Simulation summary

| formula | symmetry | case | theory | remark | result |
|---|---|---|---|---|---|
| In2AsSb | Cm | - | r2SCAN | - | V/N 31.7 Å³ per atom |
| rhombohedral aluminium carbide | R-3m, No. 166 | -2.4% uniaxial strain along [11-20] | HSE06 | - | calculated minimum vertical band gap 2.759 eV |
| Hf4ZrCu | P4/mmm | - | SevenNet-l3i5 (machine-learned potential) | - | formation energy -0.06 eV/atom |
| Mg2TiTaN4 | P2/m | - | PBEsol | - | DOS within ~0.2 eV of EF 0.240 states/eV per atom; modulus of rigidity (Hill average) 162.6 GPa; E_Hill 391.4 GPa; polycrystalline Poisson's ratio ν (Hill average) 0.203; longitudinal sound velocity vl (polycrystalline) 7.945 km s⁻¹; aggregate shear-wave velocity VS 4.848 km s⁻¹ |
| Pt2Mo | I4/mmm, No. 139 | - | r2SCAN | doubtful: the average over energy may be far from the value at the Fermi level itself, and can even change the other way | DOS within ~0.2 eV of EF 0.703 states/eV per atom |
| ZnLa3N3 | P4/mmm, No. 123 | - | BEEF-vdW | - | formation energy -1.06 eV/atom |
| GaPtNiCa2 | Imm2, No. 44 | at 6 GPa | HSE06 | - | V/N 19.0 Å³ per atom |
| GeSi5 | I-4m2, No. 119 | -2.4% uniaxial strain along [001], other dimensions held | rev-vdW-DF2 | - | strain energy per atom 5.593 meV per atom; uniaxial stress σ (positive in tension) -3.583 GPa |